We ran r2SCAN meta-GGA on InNi5La12 (Immm, orthorhombic) and found that its mean Bader basin volume (La) is 29.7 Å³, its mean Bader basin volume (Ni) is 24.2 Å³ and its mean Bader basin volume (In) is 45.3 Å³.
We ran r2SCAN meta-GGA on Rb2SiH2F4 (C2/m, monoclinic) and found that its mean Bader basin volume (Rb) is 24.7 Å³, its mean Bader basin volume (Si) is 2.9 Å³, its mean Bader basin volume (H) is 11.0 Å³ and its mean Bader basin volume (F) is 14.7 Å³.
We ran r2SCAN meta-GGA on Sn6PdSr (Amm2, orthorhombic) and found that its mean Bader basin volume (Sr) is 20.5 Å³, its mean Bader basin volume (Pd) is 21.6 Å³ and its mean Bader basin volume (Sn) is 28.8 Å³.
We ran r2SCAN+U+rVV10 on FeH2Cl2 (Cccm, orthorhombic) and found that its mean Bader basin volume (Fe) is 13.4 Å³, its mean Bader basin volume (H) is 9.0 Å³ and its mean Bader basin volume (Cl) is 31.4 Å³.
When Ga2Ni3Nb (P4/mmm, tetragonal) is calculated with r2SCAN meta-GGA, the mean Bader basin volume (Nb) is 14.4 Å³, the mean Bader basin volume (Ni) is 12.6 Å³ and the mean Bader basin volume (Ga) is 11.7 Å³.
When Rb2NaSrCl5 (Cmc21) is calculated with r2SCAN+rVV10, the mean Bader basin volume (Rb) is 27.8 Å³, the mean Bader basin volume (Na) is 9.8 Å³, the mean Bader basin volume (Sr) is 18.9 Å³ and the mean Bader basin volume (Cl) is 37.1 Å³.
When RbSm(CO3)2 (C2/c) is calculated with r2SCAN meta-GGA, the mean Bader basin volume (Rb) is 25.1 Å³, the mean Bader basin volume (Sm) is 15.1 Å³, the mean Bader basin volume (C) is 3.2 Å³ and the mean Bader basin volume (O) is 15.7 Å³.
When SnGa14Zn (P4/mmm, tetragonal) is calculated with r2SCAN meta-GGA, the mean Bader basin volume (Zn) is 16.6 Å³, the mean Bader basin volume (Ga) is 18.2 Å³ and the mean Bader basin volume (Sn) is 22.3 Å³.
We ran r2SCAN meta-GGA on SnPd2Ca2 (Fdd2, orthorhombic) and found that its mean Bader basin volume (Ca) is 14.9 Å³, its mean Bader basin volume (Pd) is 27.6 Å³ and its mean Bader basin volume (Sn) is 31.0 Å³.
We ran r2SCAN+rVV10 on KAgHfCl6 (P-31c) and found that its mean Bader basin volume (K) is 21.5 Å³, its mean Bader basin volume (Ag) is 19.9 Å³, its mean Bader basin volume (Hf) is 11.5 Å³ and its mean Bader basin volume (Cl) is 33.1 Å³.
We ran r2SCAN meta-GGA on Sn3AgCa (Cmmm, orthorhombic) and found that its mean Bader basin volume (Ca) is 16.6 Å³, its mean Bader basin volume (Ag) is 24.9 Å³ and its mean Bader basin volume (Sn) is 31.5 Å³.
When RhCdAgF6 (P4_2nm, tetragonal) is calculated with r2SCAN meta-GGA, the mean Bader basin volume (Ag) is 18.9 Å³, the mean Bader basin volume (Cd) is 15.1 Å³, the mean Bader basin volume (Rh) is 12.3 Å³ and the mean Bader basin volume (F) is 14.2 Å³.
When MnCdTeO6 (P-31c, trigonal) is calculated with r2SCAN+U, the mean Bader basin volume (Cd) is 14.4 Å³, the mean Bader basin volume (Mn) is 6.7 Å³, the mean Bader basin volume (Te) is 8.5 Å³ and the mean Bader basin volume (O) is 12.9 Å³.
We ran r2SCAN+rVV10 on Bi2Sc2BaO (P4/mmm, tetragonal) and found that its mean Bader basin volume (Ba) is 29.0 Å³, its mean Bader basin volume (Sc) is 11.4 Å³, its mean Bader basin volume (Bi) is 43.7 Å³ and its mean Bader basin volume (O) is 15.7 Å³.
We ran r2SCAN meta-GGA on Al2Y3Ca (Pmma, orthorhombic) and found that its mean Bader basin volume (Ca) is 16.0 Å³, its mean Bader basin volume (Y) is 20.5 Å³ and its mean Bader basin volume (Al) is 42.3 Å³.
When Ag3LaS3 (R-3, rhombohedral) is calculated with r2SCAN meta-GGA, the mean Bader basin volume (Ag) is 20.5 Å³, the mean Bader basin volume (La) is 20.6 Å³ and the mean Bader basin volume (S) is 25.8 Å³.